Calculated properties

H-terminated Si(100)-(2×1), one H per surface dimer atom, Si2Cl6 adsorbed, cell footprint 1.18 nm² | optB88-vdW//r²SCAN+rVV10 (remark: not checked against measurements) | molecular adsorption energy (negative if bound) -0.65 eV
amorphous Ta2O5 surface with an OH density of 4.7 nm⁻², tricarbonyl(trimethylenemethane)ruthenium adsorbed on a full inhibitor layer of acetylacetone (enol) (bound by Hacac + OH* → C5H7O2* + H2O; 3.1 per nm²), cell footprint 1.27 nm² | r²SCAN+rVV10 (remark: not checked against measurements; one patch of a glass that a learned potential made; the slab has a lower form) | molecular adsorption energy (negative if bound) -0.72 eV
methylated a-SiO2 (SiOCH model) with 2.8 Si-CH3 and 1.4 OH per nm², isopropoxodimethylaluminium adsorbed, cell footprint 1.45 nm² | HSE06-D3(BJ)//r²SCAN+rVV10 (remark: not checked against measurements; one patch of a glass that a learned potential made; the slab may have a lower form) | molecular adsorption energy (negative if bound) -1.52 eV
a-Si3N4 with 4.3 NH2/nm² and 4.3 NH/nm², Ge2H6 adsorbed, cell footprint 1.16 nm² | optB88-vdW//r²SCAN+rVV10 (remark: not checked against measurements; one patch of a glass that a learned potential made; the slab has a lower form) | molecular adsorption energy (negative if bound) -0.56 eV